## Zr<sub>2</sub>TiAuN (space group #123), lattice fixed to that of Zr<sub>2</sub>VAuN
hybrid DFT (HSE06) results
electronic DOS in a window of about ±0.2 eV centered on the Fermi energy: 0.299 states/eV per atom
degree of spin polarisation around E<sub>F</sub>: -10.01 %
maximum atom-resolved spin moment: 0.554 μB

## ZrV3C4 (space group Pm-3m)
optB88-vdW results
electronic DOS in a window of about ±0.2 eV centered on the Fermi energy: 0.594 states/eV per atom

## MoSi2-type Ti<sub>2</sub>Pd, -1.5% (110) biaxial strain
r²SCAN+rVV10 results
electronic DOS in a window of about ±0.2 eV centered on the Fermi energy: 0.558 states/eV per atom
mean Fermi velocity ⟨v<sub>F</sub>⟩: 4.616 10⁵ m/s

## Zr<sub>3</sub>N<sub>2</sub> (space group #166), lattice fixed to that of Ti<sub>3</sub>N<sub>2</sub>
SOGGA results
electronic DOS in a window of about ±0.2 eV centered on the Fermi energy: 0.343 states/eV per atom

## V<sub>4</sub>ZnCuC<sub>2</sub> (space group #187)
SCAN results
electronic DOS in a window of about ±0.2 eV centered on the Fermi energy: 0.707 states/eV per atom

## SrRhSn (space group #129), ε_[110] = +1%, uniaxial
DFT (r2SCAN) results
electronic DOS in a window of about ±0.2 eV centered on the Fermi energy: 0.817 states/eV per atom
energy relative to the unstrained structure: 0.575 meV/atom
uniaxial stress (tension positive): 0.519 GPa

## LaTaSi (space group #129), lattice fixed to that of LaZrSi
optB86b-vdW results
electronic DOS in a window of about ±0.2 eV centered on the Fermi energy: 0.900 states/eV per atom

## Ir<sub>7</sub>In (space group #225)
r²SCAN+rVV10 results
electronic DOS in a window of about ±0.2 eV centered on the Fermi energy: 0.687 states/eV per atom

## Sr<sub>4</sub>ZnAu (space group #123)
r²SCAN-L results
electronic DOS in a window of about ±0.2 eV centered on the Fermi energy: 1.409 states/eV per atom

## YScAu (space group I4mm)
DFT (r2SCAN) results
electronic DOS in a window of about ±0.2 eV centered on the Fermi energy: 1.395 states/eV per atom
mean Fermi velocity ⟨v<sub>F</sub>⟩: 2.374 10⁵ m/s
ħω_p (directional average): 3.247 eV
basal-plane Drude plasma energy ħω_p: 3.382 eV
intraband plasma frequency ω<sub>p</sub> (E ∥ c): 2.959 eV
direction-averaged resistivity scaling figure of merit (ρ<sub>0λ</sub>): 16.20 10⁻¹⁶ Ω m²

## Ti<sub>2</sub>VSi<sub>3</sub> (space group #38), -1.6% (100) biaxial strain
DFT (PBEsol) results
electronic DOS in a window of about ±0.2 eV centered on the Fermi energy: 0.603 states/eV per atom
energy relative to the unstrained structure: 4.303 meV/atom
average in-plane stress (tensile positive): -3.393 GPa

## In<sub>3</sub>PAs<sub>2</sub> (space group #139)
hybrid DFT (HSE06) results
electronic DOS in a window of about ±0.2 eV centered on the Fermi energy: 0.425 states/eV per atom

## TaPt (space group #51)
DFT (PBEsol) results
electronic DOS in a window of about ±0.2 eV centered on the Fermi energy: 0.784 states/eV per atom
mean Fermi velocity ⟨v<sub>F</sub>⟩: 4.028 10⁵ m/s
G<sub>H</sub>: 120.7 GPa
VRH Young's modulus: 315.2 GPa
Poisson's ratio (Hill): 0.306
polycrystalline longitudinal sound velocity: 4.697 km/s

## PdSe<sub>2</sub>F (space group #20), under uniaxial strain of +3% in the [100] direction, other dimensions fixed
DFT (PBEsol) results
electronic DOS in a window of about ±0.2 eV centered on the Fermi energy: 0.545 states/eV per atom
energy relative to the unstrained structure: 4.120 meV/atom
uniaxial stress (tension positive): 2.337 GPa

## AgCu<sub>2</sub>Pt (space group #187)
DFT (r2SCAN) results
electronic DOS in a window of about ±0.2 eV centered on the Fermi energy: 0.333 states/eV per atom
mean Fermi velocity ⟨v<sub>F</sub>⟩: 9.254 10⁵ m/s
G<sub>H</sub>: 56.16 GPa
VRH Young's modulus: 151.2 GPa
elastic constant C<sub>11</sub>: 267.8 GPa
elastic constant C<sub>12</sub>: 134.6 GPa

## MgCoGe (space group #129), -0.75% (001) biaxial strain
HISS results
electronic DOS in a window of about ±0.2 eV centered on the Fermi energy: 0.272 states/eV per atom
energy relative to the unstrained structure: 1.161 meV/atom
average in-plane stress (tensile positive): -1.708 GPa